GGA-PBEsol run on Ge₃Si₂C (space group Cm), -2% biaxial strain in the (001) plane finished: electronic DOS in a window of about ±0.2 eV centered on the Fermi energy = 0.127 states/eV per atom, ΔE vs. the undeformed cell = 9.013 meV/atom, average of the two in-plane principal stresses (tension taken as positive) = -3.948 GPa